{"compound": "α-quartz SiO2", "space_group": "P3221", "system": "Al–Sn defect pair (Al_{Si}–Sn_{Si}), total spin moment of 1 μB in the 0 charge state and 0 μB in the -1 charge state", "method": "r2SCAN", "remark": "the pair isn't bound at some charges; from an extrapolated curve; such values missed their lab check", "Franck–Condon relaxation energy in charge state 0 after a vertical transition from charge state -1 [eV]": 0.64, "mean number of phonons emitted (Huang–Rhys factor) on relaxing in charge state 0 from the charge -1 geometry": 15}
{"compound": "α-Al2O3", "space_group": "R-3c", "system": "La on Al's site next to a vacancy of O, net spin 1 μB at charge +3 and 0 μB at charge +2", "method": "r2SCAN", "remark": "one charge would lose its carrier to a band; from an extrapolated curve; such values missed their lab check", "Franck–Condon relaxation energy in charge state +3 after a vertical transition from charge state +2 [eV]": 0.84, "mean number of phonons emitted (Huang–Rhys factor) on relaxing in charge state +3 from the charge +2 geometry": 13}
{"compound": "β-Ga2O3", "system": "N–vacancy defect pair (N_{O}–V_{Ga}), Ga site: 4-fold O coordination, mean distance 1.84 Å, O site: 3-fold Ga coordination, mean distance 1.87 Å, net moment 2 μB (q = 0) and 1 μB (q = -1)", "method": "DD-r2SCAN", "remark": "one charge is never the lowest (negative U); such values missed their lab check", "Franck–Condon relaxation energy in charge state 0 after a vertical transition from charge state -1 [eV]": 1.72, "mean number of phonons emitted (Huang–Rhys factor) on relaxing in charge state 0 from the charge -1 geometry": 62, "effective phonon energy at charge 0, 0/-1 configuration coordinate [meV]": 25, "Franck–Condon relaxation energy in charge state -1 after a vertical transition from charge state 0 [eV]": 1.74, "mean number of phonons emitted (Huang–Rhys factor) on relaxing in charge state -1 from the charge 0 geometry": 55, "effective phonon energy at charge -1, 0/-1 configuration coordinate [meV]": 28}
{"compound": "4H-SiC", "space_group": "P63mc", "system": "Cl–vacancy defect pair (Cl_{C}–V_{Si}), at the h site of Si and the k site of C, spin moment 1 μB in charge state +2 and 2 μB in charge state +1", "method": "HSE06", "remark": "the spin is unsure; may be a broken-symmetry spin state; such values missed their lab check", "Franck–Condon relaxation energy in charge state +2 after a vertical transition from charge state +1 [eV]": 0.28, "mean number of phonons emitted (Huang–Rhys factor) on relaxing in charge state +2 from the charge +1 geometry": 4.5, "effective phonon energy at charge +2, +2/+1 configuration coordinate [meV]": 51, "Franck–Condon relaxation energy in charge state +1 after a vertical transition from charge state +2 [eV]": 0.27, "mean number of phonons emitted (Huang–Rhys factor) on relaxing in charge state +1 from the charge +2 geometry": 4.5, "effective phonon energy at charge +1, +2/+1 configuration coordinate [meV]": 50}
{"compound": "ordered Hf0.5Zr0.5O2", "space_group": "Pc", "system": "vacancy–vacancy defect pair (V_{O}–V_{Zr}), at an O site coordinated by 1 Hf and 2 Zr (mean distance 2.11 Å), magnetic moment 0 μB in charge state 0 and 1 μB in charge state -1", "method": "HSE06", "remark": "one charge is never the lowest (negative U); from an extrapolated curve; such values missed their lab check", "Franck–Condon relaxation energy in charge state 0 after a vertical transition from charge state -1 [eV]": 3.30, "mean number of phonons emitted (Huang–Rhys factor) on relaxing in charge state 0 from the charge -1 geometry": 44}
{"compound": "monoclinic HfO2", "space_group": "P21/c", "system": "Y on Hf's site next to interstitial H, net spin 1 μB at charge -1 and 0 μB at charge -2, in a metastable form at charge -1", "method": "r2SCAN", "remark": "one charge is never the lowest (negative U); the pair isn't bound at some charges; such values missed their lab check", "Franck–Condon relaxation energy in charge state -1 after a vertical transition from charge state -2 [eV]": 1.49, "mean number of phonons emitted (Huang–Rhys factor) on relaxing in charge state -1 from the charge -2 geometry": 49, "effective phonon energy at charge -1, -1/-2 configuration coordinate [meV]": 27, "Franck–Condon relaxation energy in charge state -2 after a vertical transition from charge state -1 [eV]": 1.96, "mean number of phonons emitted (Huang–Rhys factor) on relaxing in charge state -2 from the charge -1 geometry": 52, "effective phonon energy at charge -2, -1/-2 configuration coordinate [meV]": 34}
{"compound": "diamond cubic Si", "system": "N–O defect pair (N_{Si}–O_{i}), total spin moment of 0 μB in the +1 charge state and 1 μB in the 0 charge state", "method": "HISS", "remark": "such values missed their lab check", "Franck–Condon relaxation energy in charge state +1 after a vertical transition from charge state 0 [eV]": 0.26, "Franck–Condon relaxation energy in charge state 0 after a vertical transition from charge state +1 [eV]": 0.83}
{"compound": "α-GaN", "system": "Cd–Cd defect pair (Cd_{Ga}–Cd_{Ga}), total spin moment of 3 μB in the +1 charge state and 2 μB in the 0 charge state", "method": "HISS", "remark": "the spin is unsure; such values missed their lab check", "Franck–Condon relaxation energy in charge state +1 after a vertical transition from charge state 0 [eV]": 0.45, "mean number of phonons emitted (Huang–Rhys factor) on relaxing in charge state +1 from the charge 0 geometry": 12, "effective phonon energy at charge +1, +1/0 configuration coordinate [meV]": 29, "Franck–Condon relaxation energy in charge state 0 after a vertical transition from charge state +1 [eV]": 0.60, "mean number of phonons emitted (Huang–Rhys factor) on relaxing in charge state 0 from the charge +1 geometry": 14, "effective phonon energy at charge 0, +1/0 configuration coordinate [meV]": 35}
{"compound": "cubic Y2O3", "system": "Cl on the O site, total spin moment of 0 μB in the +1 charge state and 1 μB in the 0 charge state", "method": "r2SCAN", "remark": "from an extrapolated curve; such values missed their lab check", "Franck–Condon relaxation energy in charge state 0 after a vertical transition from charge state +1 [eV]": 1.06, "mean number of phonons emitted (Huang–Rhys factor) on relaxing in charge state 0 from the charge +1 geometry": 27}
{"compound": "diamond-cubic Ge", "space_group": "Fd-3m", "system": "Ga on Ge's site next to In on Ge's site, net spin 0 μB at charge 0 and 1 μB at charge -1", "method": "HISS", "remark": "the pair isn't bound at some charges; such values missed their lab check", "Franck–Condon relaxation energy in charge state 0 after a vertical transition from charge state -1 [eV]": 0.15, "mean number of phonons emitted (Huang–Rhys factor) on relaxing in charge state 0 from the charge -1 geometry": 12, "effective phonon energy at charge 0, 0/-1 configuration coordinate [meV]": 13, "Franck–Condon relaxation energy in charge state -1 after a vertical transition from charge state 0 [eV]": 0.25, "mean number of phonons emitted (Huang–Rhys factor) on relaxing in charge state -1 from the charge 0 geometry": 13, "effective phonon energy at charge -1, 0/-1 configuration coordinate [meV]": 19}
{"compound": "β-Si3N4", "system": "O–vacancy defect pair (O_{N}–V_{N}), 3-fold Si-coordinated N site (mean distance 1.73 Å) and 3-fold Si-coordinated N site (mean distance 1.74 Å), total magnetic moment 1 μB for q = -1 and 0 μB for q = -2", "method": "HSE06", "remark": "such values missed their lab check", "Franck–Condon relaxation energy in charge state -1 after a vertical transition from charge state -2 [eV]": 1.02, "mean number of phonons emitted (Huang–Rhys factor) on relaxing in charge state -1 from the charge -2 geometry": 29, "effective phonon energy at charge -1, -1/-2 configuration coordinate [meV]": 30, "Franck–Condon relaxation energy in charge state -2 after a vertical transition from charge state -1 [eV]": 0.87, "mean number of phonons emitted (Huang–Rhys factor) on relaxing in charge state -2 from the charge -1 geometry": 21, "effective phonon energy at charge -2, -1/-2 configuration coordinate [meV]": 35}
{"compound": "wurtzite AlN", "space_group": "P63mc", "system": "Ga–vacancy defect pair (Ga_{Al}–V_{N}), spin magnetic moments of 1 and 0 μB in charge states 0 and -1, respectively, metastable in charge state 0", "method": "DD-r2SCAN", "remark": "a lower electronic state was found; such values missed their lab check", "Franck–Condon relaxation energy in charge state 0 after a vertical transition from charge state -1 [eV]": 0.84, "mean number of phonons emitted (Huang–Rhys factor) on relaxing in charge state 0 from the charge -1 geometry": 16, "effective phonon energy at charge 0, 0/-1 configuration coordinate [meV]": 46, "Franck–Condon relaxation energy in charge state -1 after a vertical transition from charge state 0 [eV]": 0.81, "mean number of phonons emitted (Huang–Rhys factor) on relaxing in charge state -1 from the charge 0 geometry": 15, "effective phonon energy at charge -1, 0/-1 configuration coordinate [meV]": 47}